N_O defect in a-In-Ga-O (In/Ga = 1/5), 3-fold O site, pre-defect bonds to Ga of 1.80/1.85/1.95 Å / r2SCAN (remark: a learned potential made the glass; not checked against measurements, and a related check on crystals missed; a single hole may be bound too weakly; one site in one model) / effective U parameter (correlation energy) 1.25 eV
tetragonal (P42/nmc) ZrO₂ co-doped with 6.25 at.% La and 6.25 at.% Ta (cation basis), epitaxially strained to the (001) plane of the polar phase at +2% biaxial strain, in its own lowest-energy orientation, single Zr₂₈La₂Ta₂O₆₄ SQS / LDA (remark: not checked against measurements; the tetragonal cell is distorted, and is tetragonal only on average) / shortest pseudocubic lattice parameter 5.015 angstrom / intermediate axis length of the pseudocubic unit cell 5.153 angstrom / length of the longest pseudocubic cell edge 5.335 angstrom